NbS3-HP (space group P21/m)
functional: r2SCAN+rVV10
cell volume per atom: 18.9 Å³/atom

ZnInAsSe (space group I212121), (110) surface
functional: r2SCAN
specific surface energy: 0.58 J m-2

trigonal scandium zirconium nitride (Sc6Zr2N) (space group P-3m1), (0001) facet
functional: r2SCAN
specific surface energy: 1.45 J m-2

tetragonal ordered PbZr0.5Ti0.5O3 (space group P4mm), Zn in an interstitial position (Zn_i)
functional: r2SCAN
effective volume of one added zinc atom: 11.3 Å3
Zn-induced change in net cell magnetic moment (one atom added): 1.9 μ_B

wurtz-stannite Li2CdGeO4
functional: r2SCAN
theoretical lowest direct bandgap: 3.21 eV

cubic calcium indium nitride (Ca19In8N7) (space group Fm-3m)
functional: r2SCAN
cell volume per atom: 23.2 Å³/atom

orthorhombic intermetallic Tm2Cu2Pb (space group Cmmm)
functional: r2SCAN
ρ_calc: 10.72 g/cc
ΔE vs. competing phases: 12 meV/atom
Fermi-level density of states: 0.62 per eV per atom

Fe5CoGe6 (space group P2/m)
functional: r2SCAN
cell volume per atom: 14.5 Å³/atom